compound & symmetry & method & remark & result & expt. \\
\hline
Ag(111) contact to single-layer WSSe (Se side down) & - & r2SCAN+rVV10 with HSE06 band edges & this method failed a lab check: a barrier's change between two contacts, against spectra & Φ$_{Bn}$ 0.720 eV; Φ$_{Bp}$ 1.21 eV & - \\
MnSi/Si(111) interface & - & r2SCAN with HSE06 band edges & - & Φ$_{Bn}$ 0.417 eV; Φ$_{Bp}$ 0.702 eV & MnSi on Si: Schottky barrier for electrons 0.76 eV (n-type, highest reported value) \\
cubic InSb(110)/monoclinic MgWO$_4$(11$\bar{1}$) heterointerface, lattice match 3 & - & r2SCAN+rVV10 with HSE06 band edges & - & VBO (InSb − MgWO$_4$) 4.05 eV; CBO (InSb − MgWO$_4$) -0.674 eV & - \\
Ga$_2$O$_3$(010) (β-gallia structure) with a Rh(111) overlayer & - & r2SCAN+rVV10 with HSE06 band edges & - & Φ$_{Bn}$ 1.40 eV & - \\
tetragonal NbPd$_3$(001)/cubic InAs(100) interface & - & r2SCAN+rVV10 & this method failed a lab check: work of separation & interface separation energy 2.85 J/m^2 & - \\
Mo0.5W0.5S2 on WSe2 & - & HSE06 with r2SCAN's spin-orbit shift & - & calculated energy gap of WSe$_2$ 1.72 eV; calculated energy gap of Mo$_{0.5}$W$_{0.5}$S$_2$ 2.05 eV & - \\
cubic Na(110)/tetragonal CuInTe$_2$(110) interface & - & r2SCAN+rVV10 & this method failed a lab check: work of separation & interface separation energy 1.03 J/m^2 & - \\
cubic Cu(100) contact to monoclinic BiVO$_4$(010) & - & r2SCAN+rVV10 with HSE06 band edges & this method failed a lab check: a barrier's change between two metals on one substrate & Φ$_{Bn}$ 0.310 eV; Φ$_{Bp}$ 2.83 eV & - \\
Mg$_3$Ga$_2$Se$_6$ & #5 & r2SCAN meta-GGA & - & net magnetization 0.00 μB per atom & - \\
P21/c MoO2(10-1) on P63mc AlN(11-20) & - & r2SCAN+rVV10 & - & shortest interatomic distance across the interface 1.75 Å; potential step due to the interface dipole 1.60 eV & - \\
Fm-3m NdSb(100) on Pa-3 MgTe2(100) & - & r2SCAN+rVV10 with HSE06 band edges & this method failed a lab check: a barrier's change between two metals on one substrate; 4f levels left out & Φ$_{Bn}$ 0.511 eV; Φ$_{Bp}$ 1.23 eV & - \\
tetragonal SmSF(001)/tetragonal LaSF(101) heterointerface, lattice match 3 & - & r2SCAN+rVV10 with HSE06 band edges & 4f levels left out & VBO (SmSF − LaSF) -0.216 eV; CBO (SmSF − LaSF) -0.531 eV & - \\
monoclinic Te$_2$O$_5$(001)/tetragonal AlInAs$_2$(100) [zincblende (110)] interface & - & r2SCAN+rVV10 & - & interface separation energy 1.18 J/m^2; shortest interatomic distance across the interface 1.74 Å & - \\
ThTaN$_3$ & #62 & r2SCAN meta-GGA & - & formation energy -1.71 eV atom⁻¹ & - \\
cubic TaC(100)/rhombohedral PtCoO$_2$(0001) interface, lattice match 2 & - & r2SCAN+rVV10 & - & interface separation energy 4.82 J/m^2; shortest interatomic distance across the interface 2.11 Å; V$_{CPD}$ -1.57 eV & - \\
Pt$_2$Ge/InAlP$_2$(001) interface & - & r2SCAN meta-GGA & - & interface energy E$_{int}$ 0.416 J/m^2 & - \\
monolayer ZrSeS stacked on monolayer HfSe$_2$ & - & HSE06 with r2SCAN's spin-orbit shift & - & calculated energy gap of HfSe$_2$ 1.13 eV; calculated energy gap of ZrSeS 1.38 eV & - \\
Fm-3m Li2Te(110) on P42/mnm SnO2(100) & - & r2SCAN+rVV10 with HSE06 band edges & - & VBO (Li$_2$Te − SnO$_2$) 2.31 eV; CBO (Li$_2$Te − SnO$_2$) 2.38 eV & - \\
Al0.375Ga0.625As/ZnSe on GaAs(110) & - & HSE06 + spin-orbit coupling & this method failed a lab check: barrier for electrons & CBO (ZnSe − Al$_{0.375}$Ga$_{0.625}$As) -0.303 eV & - \\
monolayer HfS2 on Os(0001) & - & r2SCAN+rVV10 with HSE06 band edges & this method failed a lab check: a barrier's change between two contacts, against spectra & Φ$_{Bn}$ 0.423 eV; Φ$_{Bp}$ 1.63 eV & - \\
trigonal PtTe$_2$(0001)/orthorhombic LaAsTe(100) interface & - & r2SCAN+rVV10 & this method failed a lab check: work of separation & interface separation energy 0.643 J/m^2 & - \\
cubic Bi$_4$Ge$_3$O$_{12}$(100)/tetragonal NiSi$_3$P$_4$(100) interface & - & r2SCAN+rVV10 & - & interface separation energy 1.44 J/m^2; shortest interatomic distance across the interface 1.59 Å; potential step due to the interface dipole 0.707 eV & - \\
trigonal BaMg$_2$Sb$_2$(0001)/orthorhombic Si$_2$CN$_4$(100) heterointerface & - & r2SCAN+rVV10 with HSE06 band edges & - & VBO (BaMg$_2$Sb$_2$ − Si$_2$CN$_4$) 2.27 eV; CBO (BaMg$_2$Sb$_2$ − Si$_2$CN$_4$) -2.33 eV & - \\
tetragonal NbAs(001)/monoclinic TiS$_3$(001) interface & - & r2SCAN+rVV10 & - & shortest interatomic distance across the interface 2.44 Å; potential step due to the interface dipole -0.611 eV & - \\